DFT results

Q: What does r²SCAN give for rhombohedral InVTi$_{6}$ (R$\bar{3}$m, No. 166)?
A: The total magnetic moment per atom is 0.6 μB per atom.

Q: What does r2SCAN+U give for monoclinic MnUF$_{6}$·3H$_{2}$O (C2/c, No. 15)?
A: The total magnetic moment per atom is 0.4 μB per atom.

Task: estimate the r²SCAN result for tetragonal Co$_{4}$Ti$_{3}$Sc (P4/mmm, No. 123).
Answer: total magnetic moment per atom 0.4 μB per atom

Q: What does r²SCAN give for La2MnN3 (Immm)?
A: The total magnetic moment per atom is 0.0 μB per atom.

Task: estimate the r2SCAN+rVV10 result for monoclinic CuAgRbBr$_{6}$ (Cm, No. 8).
Answer: total magnetic moment per atom 0.0 μB per atom

Task: estimate the r²SCAN result for monoclinic IrLa$_{2}$SrO$_{6}$ (P2$_{1}$/c, No. 14).
Answer: total magnetic moment per atom 0.0 μB per atom

Task: estimate the r2SCAN+U result for triclinic V$_{2}$AlScO$_{6}$ (P1, No. 1).
Answer: total magnetic moment per atom 0.4 μB per atom

Q: What does r2SCAN+rVV10 give for KLiNpBr6 (P-31c)?
A: The total magnetic moment per atom is 0.0 μB per atom.

Task: estimate the r²SCAN result for tetragonal ScMn$_{2}$S$_{4}$ (P4$_{1}$, No. 76).
Answer: total magnetic moment per atom 0.0 μB per atom

Task: estimate the r2SCAN+rVV10 result for Ca2ThNpAs4 (P2/m).
Answer: total magnetic moment per atom 0.0 μB per atom

Task: estimate the r²SCAN result for Sc5Co2RhIn2 (P4/mbm).
Answer: total magnetic moment per atom 0.0 μB per atom

Q: What does r²SCAN give for monoclinic Ag$_{2}$Cl$_{2}$F (Cc, No. 9)?
A: The total magnetic moment per atom is 0.1 μB per atom.

Q: What does r2SCAN+rVV10 give for monoclinic CuBr$_{2}$ (C2/m, No. 12)?
A: The total magnetic moment per atom is 0.0 μB per atom.

Q: What does r²SCAN give for tetragonal Zn$_{2}$Mn (I4/mmm, No. 139)?
A: The total magnetic moment per atom is 1.3 μB per atom.

Q: What does r²SCAN give for trigonal RuAgF$_{6}$ (P$\bar{3}$1c, No. 163)?
A: The total magnetic moment per atom is 0.0 μB per atom.

Q: What does r2SCAN+U give for CuFeF6 (R-3)?
A: The total magnetic moment per atom is 0.4 μB per atom.